Simulation summary

PBE run on zinc blende tantalum(III) nitride finished: density of states within about 0.2 eV of the Fermi level = 0.622 states/eV per atom, mean Fermi velocity = 3.876 10⁵ m/s
PBE+rVV10L run on AlCTiW (R3m) finished: density of states within about 0.2 eV of the Fermi level = 0.609 states/eV per atom, mean Fermi velocity = 3.270 10⁵ m/s
PBE run on SiTa (I-4m2), on the lattice of SiGa finished: density of states within about 0.2 eV of the Fermi level = 0.585 states/eV per atom
PBE run on MnP-type nickel monosilicide finished: density of states within about 0.2 eV of the Fermi level = 0.259 states/eV per atom